DFT results

| crystal | system | method | remark | s-projected atomic spin population (PAW sphere) [electrons] | p-projected spin density integrated over the atomic PAW sphere [electrons] | d-projected spin population within the atomic PAW sphere [electrons] |
|---|---|---|---|---|---|---|
| Ga2O3 in the amorphous phase | Ga atom (neighbours O at 1.87, 1.88 and 1.90 Å; nearest metal Ga at 2.99 Å; 3.79 Å from the defect) with the most spin in its sphere at an O vacancy holding one H (charge 0; as H on metal; the missing O was bonded to 3 Ga; nearest metals Ga at 2.0 Å, Ga at 2.1 Å, Ga at 2.1 Å, Ga at 3.0 Å and Ga at 3.2 Å) | LAK on r2SCAN geometries | a learned potential made the glass; this form is never the stable one in HSE06 | 0.181 | 0.127 | 0.001 |
| amorphous In-Ga-Zn oxide (In:Ga:Zn = 3:2:1) | In atom (neighbours O at 2.05, 2.10, 2.12, 2.14 and 2.19 Å; nearest metal Ga at 3.09 Å; 3.77 Å from the defect) at an O vacancy holding one H (charge 0; as H on metal; the missing O was bonded to 1 In, 1 Ga and 2 Zn; nearest metals Zn at 1.9 Å, Ga at 1.9 Å, Zn at 2.4 Å, In at 2.4 Å and Ga at 2.6 Å) | LAK on r2SCAN geometries | a learned potential made the glass; this form is never the stable one in HSE06 | 0.001 | 0.001 | 0.001 |